Simulation summary

[vdW-DF-cx] TiGaAl in P4/nmm, on the lattice of HfGaAl: D(E) averaged from about 0.2 eV below to about 0.2 eV above EF = 0.573 states/eV per atom
[HSEsol] AgCa3Ga2 in #123: D(E) averaged from about 0.2 eV below to about 0.2 eV above EF = 0.405 states/eV per atom
[WC] TiZnZr4 in #123: D(E) averaged from about 0.2 eV below to about 0.2 eV above EF = 1.281 states/eV per atom
[DFT (LDA)] AlGePSr2 in #11, at the lattice parameters of Ca2AlGeP: D(E) averaged from about 0.2 eV below to about 0.2 eV above EF = 0.045 states/eV per atom
[DFT-PBEsol] V5Zn in #65: D(E) averaged from about 0.2 eV below to about 0.2 eV above EF = 1.138 states/eV per atom, GH = 54.34 GPa, polycrystalline Young's modulus (Hill) = 148.1 GPa, direction-averaged Drude plasma frequency = 4.428 eV, orientation-averaged ρλ product = 7.907 10⁻¹⁶ Ω m², Poisson's ratio (Voigt–Reuss–Hill average) = 0.363
[DFT-HSE06] ordered Sn0.5Ge0.5C3 in #156: D(E) averaged from about 0.2 eV below to about 0.2 eV above EF = 0.063 states/eV per atom, GH = 136.7 GPa, polycrystalline Young's modulus (Hill) = 340.4 GPa, single-crystal elastic constant C11 = 373.1 GPa, single-crystal elastic constant C12 = 143.9 GPa, single-crystal elastic constant C13 = 87.17 GPa
[rev-vdW-DF2] AgAl7Ca2 in #115: D(E) averaged from about 0.2 eV below to about 0.2 eV above EF = 0.200 states/eV per atom
[r2SCAN+D3(BJ)-ATM] PVZr in #139: D(E) averaged from about 0.2 eV below to about 0.2 eV above EF = 0.521 states/eV per atom
[r2SCAN+SOC] BaCuSn in Imm2: D(E) averaged from about 0.2 eV below to about 0.2 eV above EF = 0.290 states/eV per atom
[AM05] FeRuScZr in #216: D(E) averaged from about 0.2 eV below to about 0.2 eV above EF = 0.784 states/eV per atom, ⟨vF⟩ = 3.869 10⁵ m/s
[WC] Nb2RuCu in Fm-3m: D(E) averaged from about 0.2 eV below to about 0.2 eV above EF = 1.286 states/eV per atom, ⟨vF⟩ = 2.489 10⁵ m/s
[DFT-r2SCAN] AgAl2NiRu in #107, +0.75% (001) biaxial strain (remark: doubtful: the average over energy may be far from the value at the Fermi level itself, and can even change the other way): D(E) averaged from about 0.2 eV below to about 0.2 eV above EF = 0.379 states/eV per atom
[HISS] Fe4Pt5 in #139: D(E) averaged from about 0.2 eV below to about 0.2 eV above EF = 0.248 states/eV per atom, spin polarization ratio near the Fermi energy = -31.88 %, highest spin magnetic moment among all atomic sites = 3.580 μ_B
[WC] D019 Ir3Mo, -1.2% (11-20) biaxial strain: D(E) averaged from about 0.2 eV below to about 0.2 eV above EF = 0.586 states/eV per atom
[HISS] CuH2Zr2 in #139, at the lattice parameters of Zr2PdH2 (remark: doubtful: it relaxed to a cell whose proportions differ from the given one's by over 8%): D(E) averaged from about 0.2 eV below to about 0.2 eV above EF = 0.270 states/eV per atom
[DFT-r2SCAN] GdOSe2Te in #129, at the lattice parameters of LaTeSe2O: D(E) averaged from about 0.2 eV below to about 0.2 eV above EF = 0.145 states/eV per atom, spin polarization ratio near the Fermi energy = 0.03 %, highest spin magnetic moment among all atomic sites = 6.880 μ_B